Compound, Symmetry, Case, Functional, Remark, Isotropic ⁵¹V hyperfine coupling constant [MHz], ⁵¹V anisotropic hyperfine coupling constant b (A_∥ = A_iso + 2b) [MHz]
4H-SiC, -, "complex formed by substitutional vanadium on the Si site and a F interstitial defect, 4H polytype, charge +1, spin 1/2, on the quasi-cubic site of Si, about C1 symmetry, nucleus: V with 1 F at 1.85 Å, 4 C at 1.91 to 2.14 Å and 3 Si at 2.52 to 2.57 Å, part of the defect and with the most spin", r2SCAN on HSE06 geometries, "transition-metal guests' couplings missed their lab check; the orbital term is left out, and may be large", -55.2, -77.4
indium gallium zinc oxide InGaZnO4, P2/m, "substitutional vanadium on the Ga site, Ga and Zn ordered in rows, charge 0, spin 1, about Cs symmetry, nucleus: V with 5 O at 1.89 to 2.14 Å, part of the defect and with the most spin", HSE, "transition-metal guests' couplings missed their lab check; the orbital term is left out, and may be large", -122, 34.4